Computed values

Task: estimate the PBEsol+D3(BJ) result for a neutral P vacancy (next to 4 Ga) in Ga3AlP4 [I212121] (32-atom cell) (remark: doubtful: the moment doesn't fit the electron count, so bands are partly filled on this k-mesh).
Answer: net spin magnetic moment per cell 0.880 Bohr magnetons and max. atomic spin moment m$_s$ 0.077 Bohr magnetons

Q: What does r2SCAN meta-GGA give for the (010) surface plane of Al$_2$AuTi$_3$ [Cmmm] (film thickness 11.7 Å)?
A: The avg. NN distance r$_{NN}$ is 2.745 angstrom, the film thickness (nucleus to nucleus) is 9.822 angstrom and the separation of the closest pair of atoms is 2.725 angstrom.